r2SCAN+rVV10 run on In3O4 (indium oxide) in Fd-3m, cubic, (311) face finished: surface energy = 0.74 J m-2
DFT (r2SCAN) run on (3-1-21) Pb3Sb4O9 surface in R3, rhombohedral finished: surface energy = 0.21 J m-2
DFT (r2SCAN) run on Sc5Ta2B12 (scandium tantalum boride) in Immm, orthorhombic, (112) face finished: surface energy = 2.82 J m-2
r2SCAN+rVV10 run on C15 TaV2 in Fd-3m, (210) surface finished: surface energy = 3.29 J m-2
DFT (r2SCAN) run on (101) Tl2Ag2HgZn3As4Se12 surface in C2, monoclinic finished: surface energy = 0.35 J m-2
r2SCAN+rVV10 run on (001) bismuth tetroxide surface in C2/c, monoclinic finished: surface energy = 1.01 J m-2
DFT (r2SCAN) run on (0001) Hf2BTe surface in P6_3/mmc, hexagonal finished: surface energy = 1.06 J m-2
DFT (r2SCAN) run on Nd3MoCr2B12 (neodymium molybdenum chromium boride) in C2/m, monoclinic, (021) face finished: surface energy = 2.43 J m-2
DFT (r2SCAN) run on (11-20) PbSnGe2Te4 surface in R3m, rhombohedral finished: surface energy = 0.29 J m-2
DFT (r2SCAN) run on Ag2PdWS4 (silver palladium tungsten sulfide) in P-42m, tetragonal, (110) face (remark: may be polar) finished: surface energy = 0.38 J m-2
r2SCAN+rVV10 run on (110) NaAg2TaSeS3 surface in Pmn2_1, orthorhombic finished: surface energy = 0.30 J m-2
DFT (r2SCAN) run on TiWO4 (titanium tungsten oxide) in P2_1/m, monoclinic, (10-1) face finished: surface energy = 0.60 J m-2